Relaxed structures from a DFT study of interstitial O near the interface of SiO2 on Si(001)

They can include metastable forms and reference structures, such as a clean host or a free molecule. Learned potentials proposed many of the starting structures, and made any amorphous part.

A periodic cell (H6O87Si166), relaxed in r2SCAN:
259
Lattice="12.1738 0 0 0 12.1738 0 -0.3008 0.1299 29.8115" pbc="T T T"
O 0.978 8.32 -0.003
O 5.981 6.062 0.098
Si 9.368 11.242 0.105
O 3.819 1.38 0.209
Si 2.472 8.945 0.401
Si 2.268 0.918 0.537
O 10.426 10.082 0.473
Si 4.492 5.546 0.636
Si 11.739 7.67 0.628
Si 7.123 10.558 0.624
Si 5.297 1.914 0.697
Si 11.916 3.901 0.729
Si 7.468 6.61 0.668
Si 9.568 3.277 0.889
O 9.887 0.298 1.006
Si 2.33 10.975 1.678
Si 3.527 7.334 1.822
Si 6.121 0.07 1.92
Si 1.123 2.427 1.947
Si 7.209 8.581 1.927
Si 10.915 9.423 1.918
Si 8.421 4.958 2.031
Si 12.11 5.861 1.98
Si 4.828 3.729 2.067
Si 9.669 1.386 2.213
Si 4.181 11.551 3.144
Si 5.333 8.002 3.24
Si 0.522 10.407 3.16
Si 2.926 3.132 3.314
Si 1.773 6.632 3.257
Si 9.046 9.081 3.324
Si 7.813 0.678 3.429
Si 11.589 1.772 3.445
Si 6.65 4.276 3.407
Si 10.255 5.546 3.382
Si 1.131 8.539 4.541
Si 3.553 1.21 4.559
Si 5.999 6.171 4.64
Si 4.757 9.795 4.63
Si 10.882 3.669 4.688
Si 2.371 4.909 4.723
Si 8.445 10.947 4.662
Si -0.043 12.098 4.718
Si 7.212 2.472 4.783
Si 9.656 7.333 4.757
Si 1.786 0.596 6.013
Si 5.34 1.824 6.017
Si 0.524 4.295 6.044
Si 4.209 5.52 6.039
Si 11.527 7.959 6.017
Si 2.935 9.144 5.973
Si 6.6 10.36 6.012
Si 10.263 11.537 6.036
Si 9.072 3.061 6.073
Si 7.805 6.728 6.059
Si 9.667 1.206 7.382
Si 1.145 2.44 7.36
Si 4.787 3.665 7.378
Si 8.436 4.893 7.409
Si -0.071 6.123 7.391
Si 3.572 7.342 7.381
Si 7.207 8.552 7.413
Si 10.881 9.743 7.416
Si 2.362 10.955 7.381
Si 5.989 12.186 7.38
Si 7.827 0.63 8.734
Si 11.49 1.824 8.722
Si 2.962 3.064 8.727
Si 1.755 6.71 8.748
Si 4.175 11.562 8.75
Si 6.612 4.259 8.757
Si 10.272 5.513 8.751
Si 5.39 7.931 8.774
Si 9.046 9.136 8.776
Si 0.533 10.38 8.755
Si 3.561 1.239 10.088
Si 7.243 2.45 10.122
Si 10.883 3.651 10.074
Si 2.374 4.875 10.105
Si 6.002 6.081 10.129
Si 9.64 7.299 10.145
Si 1.125 8.535 10.09
Si 4.782 9.758 10.128
Si 8.435 10.991 10.104
Si -0.076 12.209 10.116
Si 5.392 1.836 11.44
Si 0.555 4.197 11.423
Si 1.748 0.64 11.478
Si 9.072 3.101 11.481
Si 4.183 5.472 11.503
Si 7.818 6.676 11.525
Si 11.492 7.909 11.464
Si 2.939 9.124 11.452
Si 6.612 10.388 11.47
Si 10.258 11.617 11.462
Si -0.041 6.015 12.734
Si 9.691 1.295 12.84
Si 4.823 3.629 12.847
Si 3.555 7.325 12.836
Si 7.185 8.548 12.811
Si 10.822 9.755 12.776
Si 2.328 10.952 12.78
Si 5.987 12.218 12.828
Si 1.182 2.447 12.902
Si 8.47 4.875 12.944
Si 1.798 6.432 14.122
Si 8.99 9.202 14.143
Si 0.454 10.418 14.093
Si 4.141 11.524 14.141
Si 7.814 0.764 14.152
Si 10.387 5.546 14.217
Si 5.366 7.971 14.185
Si 11.492 1.917 14.261
Si 3.079 2.944 14.272
Si 6.589 4.227 14.287
O 1.107 7.402 15.236
Si 8.346 11.087 15.422
Si 5.996 6.166 15.501
Si 9.769 7.449 15.49
Si -0.134 12.168 15.497
Si 3.609 1.081 15.62
Si 2.56 4.779 15.611
Si 4.755 9.77 15.578
Si 10.943 3.746 15.67
Si 7.158 2.399 15.759
Si 0.899 8.908 15.816
Si 7.968 6.605 16.658
Si 1.787 0.177 16.843
Si 6.434 10.929 16.782
Si 10.175 11.525 16.788
Si 8.901 3.566 16.902
Si 2.834 9.488 16.942
Si 5.543 1.052 17.008
Si 0.698 4.394 16.968
Si 4.321 5.59 17.027
O 8.298 5.075 17.141
Si 11.113 8.651 17.082
O 10.445 10.072 17.518
O 2.454 10.988 17.483
O 0.388 5.872 17.59
H 9.903 0.364 17.842
H 4.826 4.401 17.778
O 7.854 7.632 17.923
O 1.2 0.912 18.17
O 3.07 8.481 18.228
O 6.893 10.169 18.178
O 1.07 3.494 18.289
O 9.233 3.114 18.445
O 11.273 7.899 18.52
Si 4.14 7.328 18.67
Si 7.037 8.688 18.824
Si 11.701 6.383 18.858
O 10.383 5.471 18.984
O 5.544 8.086 18.975
Si 1.586 2.182 19.077
Si 4.615 1.363 19.212
O 3.202 2.206 19.25
Si 9.676 4.163 19.608
O 4.352 12.042 19.827
O 3.716 6.726 20.143
O 5.632 2.163 20.193
O 0.43 6.334 20.18
O 7.839 8.827 20.216
O 8.406 4.664 20.444
O 0.802 2.02 20.485
O 10.761 3.436 20.521
H 2.146 11.025 20.58
O 6.066 5.727 20.803
O 10.602 0.888 21.141
O 8.008 1.484 21.07
H 2.407 7.973 21.11
O 8.729 11.159 21.13
Si 3.472 11.405 21.058
Si 11.542 2.218 21.206
Si 4.705 6.366 21.399
Si 6.561 2.043 21.512
Si 7.271 4.939 21.534
Si 8.13 9.713 21.539
Si 9.119 0.457 21.647
Si 0.543 6.936 21.671
O 4.212 10.109 21.685
O 1.722 8.033 21.784
O 6.74 3.528 22.132
O 11.321 7.641 22.061
O 3.347 0.36 22.215
O 5.071 7.712 22.204
O 3.999 5.256 22.334
O 6.729 9.839 22.325
O 9.203 9.043 22.523
O 5.868 1.082 22.63
O 0.78 5.665 22.644
Si 5.243 9.271 22.593
O 11.772 2.657 22.746
O 7.774 5.858 22.771
Si 4.345 1.144 23.21
O 3.908 2.693 23.167
O 9.963 4.578 23.212
Si 10.396 8.239 23.228
O 9.029 0.555 23.263
Si 3.876 4.238 23.588
Si 10.993 3.521 23.872
Si 8.95 5.661 23.867
O 9.739 7.045 24.115
Si 1.076 5.306 24.183
O 11.296 9.152 24.225
O 4.987 9.437 24.194
O 2.453 4.494 24.298
O 11.298 0.244 24.459
Si 9.848 0.941 24.593
O 4.256 0.46 24.683
O 5.044 4.514 24.682
O 10.092 2.529 24.772
O -0.098 4.336 24.754
O 1.148 6.672 25.027
O 1.703 11.999 24.958
O 4.807 7.055 25.128
O 8.378 5.115 25.266
Si 5.439 8.508 25.447
O 7.066 8.488 25.597
Si 0.225 12.163 25.601
Si 11.184 9.382 25.834
Si 3.093 12.28 25.757
O 9.059 0.436 25.887
Si 4.944 5.624 25.859
O 9.591 9.43 26.094
O -0.239 10.756 26.297
Si 1.123 7.38 26.477
O 2.267 8.525 26.5
O 0.317 1.323 26.56
O 11.869 8.14 26.637
Si 8.075 9.259 26.613
O 2.915 1.398 26.729
Si 7.743 5.072 26.744
O 3.317 11.008 26.724
O 3.672 5.259 26.765
O 6.276 5.746 26.756
O 7.452 10.744 26.812
O 4.826 8.975 26.877
O 7.452 3.548 27.18
Si 8.276 12.087 27.177
Si 3.33 9.482 27.251
Si 1.56 1.93 27.453
O 1.75 3.551 27.612
O 1.382 6.21 27.59
O 7.268 1.028 27.751
Si 2.474 5.008 27.81
O 8.733 5.865 27.758
O 8.174 8.463 28.016
Si 7.285 2.509 28.398
O 9.325 11.721 28.352
Si 8.743 7.145 28.787
O 3.027 9.383 28.841
O 1.274 1.209 28.879
H -0.157 4.27 29.131
O 5.894 2.604 29.24
H 6.035 10.472 29.192
O 8.564 2.787 29.34
O 3.159 5.152 29.274
O 10.274 7.414 29.316

A periodic cell (H6O87Si166, charge +1, net moment 1 μB), relaxed in r2SCAN:
259
Lattice="12.1738 0 0 0 12.1738 0 -0.3008 0.1299 29.8115" pbc="T T T"
O 0.969 8.332 0.005
O 5.972 6.078 0.1
Si 9.369 11.256 0.105
O 3.811 1.403 0.214
Si 2.464 8.956 0.393
Si 2.261 0.938 0.527
O 10.421 10.087 0.473
Si 4.482 5.562 0.625
Si 11.729 7.679 0.624
Si 7.121 10.579 0.617
Si 5.293 1.936 0.685
Si 11.906 3.921 0.717
Si 7.463 6.628 0.658
Si 9.557 3.291 0.882
O 9.896 0.304 1.015
Si 2.325 10.993 1.682
Si 3.523 7.35 1.827
Si 6.118 0.09 1.915
Si 1.113 2.451 1.943
Si 7.206 8.6 1.923
Si 10.909 9.437 1.92
Si 8.416 4.977 2.025
Si 12.106 5.874 1.988
Si 4.823 3.749 2.068
Si 9.666 1.402 2.209
Si 4.178 11.573 3.135
Si 5.331 8.021 3.234
Si 0.518 10.424 3.156
Si 2.92 3.153 3.305
Si 1.769 6.651 3.255
Si 9.041 9.099 3.323
Si 7.807 0.699 3.424
Si 11.582 1.798 3.443
Si 6.648 4.298 3.401
Si 10.247 5.563 3.381
Si 1.129 8.561 4.545
Si 3.552 1.234 4.556
Si 5.996 6.19 4.64
Si 4.754 9.818 4.623
Si 10.878 3.69 4.695
Si 2.365 4.926 4.723
Si 8.444 10.972 4.662
Si -0.046 12.122 4.715
Si 7.213 2.496 4.779
Si 9.653 7.353 4.757
Si 1.781 0.624 6.006
Si 5.337 1.859 6.006
Si 0.522 4.319 6.045
Si 4.205 5.541 6.034
Si 11.523 7.982 6.015
Si 2.935 9.171 5.969
Si 6.595 10.384 6.001
Si 10.26 11.573 6.036
Si 9.066 3.085 6.078
Si 7.805 6.745 6.057
Si 5.994 0.049 7.36
Si 9.672 1.241 7.398
Si 1.146 2.466 7.365
Si 4.782 3.691 7.381
Si 8.432 4.914 7.418
Si -0.075 6.148 7.391
Si 3.569 7.366 7.376
Si 7.199 8.573 7.401
Si 10.877 9.773 7.408
Si 2.362 10.985 7.373
Si 7.82 0.654 8.729
Si 11.497 1.871 8.74
Si 2.96 3.095 8.733
Si 1.755 6.737 8.742
Si 0.527 10.418 8.742
Si 4.181 11.611 8.723
Si 6.605 4.283 8.761
Si 10.275 5.531 8.754
Si 5.391 7.946 8.767
Si 9.034 9.164 8.755
Si -0.069 0.071 10.116
Si 3.57 1.269 10.088
Si 7.239 2.47 10.12
Si 10.906 3.699 10.114
Si 2.371 4.909 10.11
Si 5.985 6.096 10.142
Si 9.62 7.327 10.115
Si 1.119 8.571 10.066
Si 4.803 9.809 10.078
Si 8.431 11.012 10.094
Si 11.459 7.966 11.423
Si 2.955 9.205 11.376
Si 10.25 11.653 11.444
Si 1.751 0.696 11.479
Si 5.396 1.858 11.45
Si 9.072 3.11 11.473
Si 0.578 4.286 11.483
Si 4.162 5.498 11.527
Si 7.82 6.682 11.514
Si 6.61 10.402 11.463
Si 10.819 9.798 12.748
Si 9.687 1.308 12.836
Si -0.073 6.139 12.756
Si 3.547 7.427 12.759
Si 7.175 8.543 12.793
Si 2.337 10.991 12.75
Si 6.002 12.228 12.832
Si 1.196 2.495 12.925
Si 4.811 3.636 12.873
Si 8.459 4.868 12.928
Si 1.676 6.944 14.087
Si 8.986 9.21 14.113
Si 0.469 10.429 14.064
Si 4.161 11.49 14.128
Si 7.833 0.75 14.171
Si 11.497 1.924 14.239
Si 10.373 5.527 14.199
Si 5.361 7.942 14.176
Si 3.107 2.878 14.322
Si 6.6 4.209 14.29
O 2.302 5.875 15.134
Si 9.709 7.416 15.425
Si 8.368 11.063 15.439
Si 5.966 6.123 15.506
Si 0.996 8.663 15.494
Si -0.103 12.19 15.468
Si 4.787 9.741 15.557
Si 3.621 0.988 15.652
Si 10.954 3.735 15.655
Si 7.168 2.385 15.772
Si 2.715 4.513 15.932
Si 7.942 6.59 16.659
Si 2.827 9.289 16.799
Si 6.446 10.913 16.796
Si 10.265 11.436 16.751
Si 8.918 3.56 16.906
Si 11.24 8.474 16.875
Si 1.794 12.209 16.862
Si 5.554 1.032 17.028
Si 0.707 4.183 17.058
O 8.322 5.073 17.136
Si 4.522 5.388 17.213
O 10.706 9.951 17.293
O 2.333 10.743 17.364
O 0.508 5.701 17.624
H 10.005 0.148 17.916
O 7.83 7.611 17.924
H 5.297 4.352 17.954
O 3.059 8.262 18.067
O 6.908 10.153 18.186
O 1.298 0.678 18.271
O 11.416 7.797 18.343
O 9.262 3.104 18.44
O 0.847 3.231 18.372
Si 4.173 7.232 18.675
Si 11.793 6.311 18.831
Si 7.022 8.669 18.835
O 10.454 5.432 18.99
O 5.515 8.101 18.966
Si 1.556 2.003 19.145
Si 4.592 1.347 19.224
O 3.172 2.191 19.246
Si 9.726 4.133 19.618
O 4.313 12.018 19.808
O 5.601 2.144 20.21
O 0.48 6.351 20.176
O 3.726 6.712 20.168
O 7.821 8.799 20.227
O 8.452 4.652 20.444
O 10.801 3.373 20.519
O 0.809 1.849 20.568
H 2.134 10.988 20.607
O 6.092 5.723 20.796
O 7.99 1.459 21.06
O 8.699 11.134 21.14
Si 3.464 11.377 21.065
O 10.576 0.841 21.172
Si 11.541 2.147 21.243
H 2.447 7.96 21.159
Si 4.727 6.345 21.415
Si 6.553 2.034 21.516
Si 7.301 4.93 21.522
Si 8.121 9.684 21.552
Si 9.086 0.43 21.663
Si 0.567 6.934 21.677
O 4.223 10.085 21.677
O 1.749 8.023 21.82
O 6.755 3.523 22.114
O 11.341 7.64 22.052
O 3.359 0.341 22.213
O 5.081 7.689 22.223
O 4.028 5.226 22.34
O 6.731 9.81 22.353
O 9.21 9.017 22.517
O 5.87 1.081 22.645
O 0.781 5.651 22.641
Si 5.24 9.251 22.605
O 11.767 2.62 22.77
O 7.794 5.851 22.761
Si 4.344 1.13 23.216
O 3.897 2.676 23.182
O 9.972 4.563 23.21
Si 10.412 8.228 23.221
O 8.99 0.549 23.277
Si 3.881 4.221 23.6
Si 10.992 3.504 23.882
Si 8.966 5.653 23.861
O 9.764 7.031 24.111
Si 1.075 5.296 24.182
O 11.301 9.15 24.221
O 4.965 9.427 24.2
O 2.46 4.499 24.304
O 11.27 0.234 24.464
Si 9.823 0.939 24.598
O 4.249 0.444 24.688
O 5.047 4.496 24.699
O 10.078 2.524 24.781
O -0.093 4.32 24.756
O 1.134 6.666 25.024
O 1.687 12.003 24.954
O 4.805 7.043 25.138
O 8.384 5.119 25.262
Si 5.428 8.501 25.452
O 7.056 8.489 25.597
Si 0.208 12.162 25.598
Si 11.178 9.382 25.828
Si 3.077 12.277 25.753
O 9.035 0.444 25.896
Si 4.946 5.613 25.868
O 9.583 9.435 26.08
O -0.246 10.754 26.299
Si 1.109 7.377 26.47
O 2.254 8.521 26.5
O 0.302 1.323 26.557
O 11.856 8.138 26.637
Si 8.07 9.261 26.605
O 2.902 1.397 26.725
Si 7.749 5.066 26.736
O 3.297 11.007 26.726
O 3.675 5.254 26.779
O 6.28 5.737 26.764
O 7.443 10.741 26.825
O 4.814 8.973 26.881
O 7.462 3.539 27.167
Si 3.317 9.48 27.244
Si 8.261 12.088 27.183
Si 1.547 1.933 27.442
O 1.74 3.553 27.614
O 1.373 6.211 27.588
O 7.251 1.022 27.773
Si 2.465 5.011 27.807
O 8.735 5.856 27.762
O 8.178 8.462 28.007
Si 7.278 2.513 28.391
O 9.322 11.732 28.354
Si 8.74 7.145 28.775
O 3.017 9.388 28.84
O 1.264 1.219 28.876
H -0.159 4.294 29.124
O 5.886 2.629 29.232
H 6.03 10.49 29.189
O 8.552 2.794 29.343
O 3.141 5.162 29.28
O 10.267 7.414 29.321

A periodic cell (H6O87Si166, charge -2), relaxed in r2SCAN:
259
Lattice="12.1738 0 0 0 12.1738 0 -0.3008 0.1299 29.8115" pbc="T T T"
O 5.978 6.069 0.095
Si 9.363 11.249 0.111
O 3.818 1.391 0.2
Si 2.468 8.948 0.405
Si 2.269 0.923 0.541
O 10.43 10.097 0.476
Si 4.489 5.553 0.64
Si 11.733 7.677 0.634
Si 7.121 10.565 0.633
Si 5.296 1.923 0.698
Si 11.916 3.909 0.733
Si 7.464 6.617 0.675
Si 9.567 3.288 0.895
O 9.877 0.318 0.993
Si 2.331 10.98 1.682
Si 3.525 7.34 1.827
Si 6.12 0.081 1.925
Si 1.124 2.432 1.949
Si 7.21 8.587 1.936
Si 10.915 9.432 1.923
Si 8.419 4.967 2.035
Si 12.108 5.868 1.983
Si 4.828 3.736 2.071
Si 9.667 1.395 2.217
Si 5.332 8.007 3.248
Si 0.522 10.411 3.167
Si 4.181 11.558 3.152
Si 2.925 3.138 3.319
Si 1.77 6.638 3.265
Si 9.049 9.092 3.332
Si 7.812 0.689 3.435
Si 11.589 1.776 3.447
Si 6.65 4.285 3.414
Si 10.254 5.552 3.39
Si 3.551 1.217 4.567
Si 1.13 8.545 4.552
Si 4.758 9.802 4.638
Si 10.884 3.672 4.695
Si 2.37 4.914 4.729
Si 6 6.177 4.652
Si 8.446 10.96 4.673
Si -0.046 12.103 4.724
Si 7.214 2.483 4.792
Si 9.659 7.342 4.764
Si 1.782 0.598 6.02
Si 5.339 1.837 6.024
Si 4.206 5.526 6.05
Si 11.526 7.967 6.03
Si 2.936 9.151 5.984
Si 6.603 10.365 6.022
Si 9.077 3.066 6.086
Si 0.524 4.303 6.055
Si 7.81 6.735 6.069
Si 10.262 11.553 6.053
Si 9.673 1.222 7.414
Si 1.14 2.441 7.367
Si 4.782 3.673 7.393
Si 8.45 4.901 7.417
Si -0.072 6.131 7.406
Si 3.57 7.35 7.393
Si 7.214 8.556 7.427
Si 10.872 9.753 7.426
Si 2.36 10.96 7.393
Si 5.993 12.199 7.382
Si 2.948 3.066 8.738
Si 7.824 0.627 8.752
Si 11.498 1.857 8.76
Si 6.622 4.271 8.754
Si 10.274 5.527 8.777
Si 1.754 6.722 8.764
Si 5.394 7.934 8.782
Si 9.05 9.133 8.801
Si 0.523 10.387 8.763
Si 4.184 11.571 8.751
Si -0.077 0.045 10.129
Si 3.562 1.24 10.098
Si 7.247 2.463 10.121
Si 10.923 3.699 10.13
Si 2.354 4.873 10.113
Si 6.024 6.085 10.134
Si 1.099 8.545 10.106
Si 4.803 9.774 10.125
Si 8.411 10.979 10.128
Si 9.645 7.302 10.185
Si 5.398 1.848 11.444
Si 2.946 9.145 11.411
Si 1.749 0.646 11.498
Si 9.077 3.115 11.478
Si 0.559 4.325 11.531
Si 4.187 5.453 11.464
Si 11.502 7.875 11.523
Si 6.62 10.325 11.525
Si 10.248 11.616 11.461
Si 7.801 6.728 11.562
Si 3.531 7.308 12.72
Si 9.688 1.298 12.829
Si 10.804 9.751 12.77
Si 2.338 10.942 12.79
Si 6.005 12.219 12.807
Si 1.186 2.483 12.894
Si 4.805 3.63 12.859
Si 8.469 4.888 12.924
Si 0.134 6.149 12.962
Si 7.012 8.476 12.952
Si 8.935 9.18 14.093
Si 0.46 10.342 14.082
Si 4.166 11.57 14.127
Si 7.827 0.751 14.156
Si 11.503 1.902 14.231
Si 10.402 5.544 14.166
Si 3.044 2.989 14.302
Si 6.602 4.223 14.265
Si 2.081 6.877 14.536
Si 4.983 7.882 14.461
Si 9.707 7.416 15.434
Si 8.381 11.071 15.419
Si -0.084 12.151 15.441
Si 5.984 6.092 15.537
O 3.448 7.605 15.471
Si 3.595 1.089 15.637
Si 10.934 3.735 15.625
Si 0.946 8.649 15.623
Si 4.807 9.902 15.615
Si 7.171 2.41 15.74
Si 2.545 4.831 15.657
Si 7.949 6.577 16.646
Si 10.262 11.47 16.723
Si 2.844 9.329 16.774
Si 6.484 10.989 16.798
Si 1.798 12.234 16.843
Si 8.919 3.562 16.884
Si 0.687 4.318 16.934
Si 11.17 8.526 16.917
Si 5.558 1.09 17
Si 4.349 5.468 17.097
O 8.346 5.073 17.179
O 10.609 9.996 17.36
O 2.338 10.81 17.409
O 0.385 5.786 17.589
H 10 0.24 17.845
H 4.832 4.303 17.909
O 7.842 7.623 17.907
O 1.255 0.785 18.209
O 3.073 8.416 18.159
O 6.904 10.178 18.191
O 0.994 3.377 18.253
O 9.266 3.096 18.431
O 11.315 7.86 18.414
Si 4.142 7.289 18.623
Si 11.713 6.364 18.826
Si 7.021 8.679 18.798
O 10.386 5.479 19.037
O 5.535 8.077 18.979
Si 1.573 2.106 19.054
Si 4.614 1.389 19.189
O 3.184 2.203 19.264
Si 9.679 4.149 19.595
O 4.37 12.061 19.817
O 3.712 6.732 20.137
O 5.61 2.183 20.21
O 0.441 6.35 20.158
O 7.826 8.809 20.206
O 8.398 4.622 20.441
O 0.789 1.97 20.476
O 10.748 3.415 20.533
H 2.162 11.017 20.552
O 6.07 5.724 20.803
Si 3.486 11.407 21.026
O 7.993 1.478 21.077
H 2.418 7.964 21.073
O 8.71 11.149 21.13
O 10.588 0.868 21.153
Si 11.537 2.194 21.192
Si 4.7 6.369 21.374
Si 6.547 2.049 21.512
Si 7.271 4.929 21.524
Si 8.123 9.692 21.517
Si 9.1 0.446 21.644
Si 0.562 6.938 21.644
O 4.228 10.117 21.672
O 1.76 8.011 21.778
O 6.736 3.527 22.149
O 11.35 7.655 22.057
O 3.343 0.348 22.205
O 5.068 7.702 22.21
O 4.005 5.252 22.322
O 6.739 9.816 22.338
O 9.21 9.032 22.502
O 5.862 1.085 22.637
O 0.777 5.663 22.628
Si 5.242 9.263 22.578
O 11.778 2.636 22.737
O 7.785 5.852 22.761
Si 4.333 1.138 23.196
O 3.891 2.687 23.172
O 9.972 4.571 23.205
Si 10.404 8.238 23.209
O 9.014 0.542 23.266
Si 3.878 4.238 23.571
Si 11.001 3.508 23.853
Si 8.96 5.657 23.852
O 9.753 7.04 24.099
Si 1.075 5.305 24.163
O 11.288 9.157 24.221
O 4.977 9.435 24.183
O 2.46 4.508 24.291
O 11.288 0.235 24.46
Si 9.839 0.938 24.585
O 4.244 0.455 24.675
O -0.089 4.324 24.737
O 5.044 4.511 24.674
O 10.094 2.524 24.76
O 1.135 6.67 25.015
O 1.691 11.995 24.956
O 4.798 7.053 25.127
O 8.39 5.12 25.26
Si 5.428 8.509 25.436
O 7.056 8.492 25.594
Si 0.215 12.16 25.602
Si 3.084 12.277 25.748
Si 4.943 5.619 25.849
Si 11.176 9.379 25.828
O 9.058 0.444 25.89
O 9.583 9.427 26.092
O -0.248 10.752 26.299
Si 1.116 7.375 26.465
O 2.258 8.523 26.49
O 0.312 1.32 26.561
O 11.862 8.136 26.629
Si 8.066 9.262 26.611
O 2.908 1.395 26.721
Si 7.749 5.077 26.735
O 6.279 5.746 26.74
O 3.304 11.006 26.719
O 3.676 5.25 26.763
O 7.448 10.75 26.805
O 4.816 8.978 26.867
O 7.457 3.554 27.176
Si 3.321 9.479 27.247
Si 8.273 12.092 27.178
Si 1.558 1.926 27.454
O 1.752 3.548 27.609
O 1.383 6.206 27.576
O 7.269 1.037 27.75
Si 2.477 5.007 27.807
O 8.729 5.877 27.753
O 8.164 8.468 28.013
Si 7.286 2.518 28.4
O 9.319 11.719 28.351
Si 8.736 7.152 28.791
O 3.017 9.38 28.834
O 1.275 1.206 28.878
H -0.161 4.276 29.133
O 5.892 2.612 29.234
H 6.041 10.481 29.195
O 8.564 2.8 29.339
O 3.158 5.16 29.269
O 10.268 7.427 29.314
O 0.672 8.455 29.806
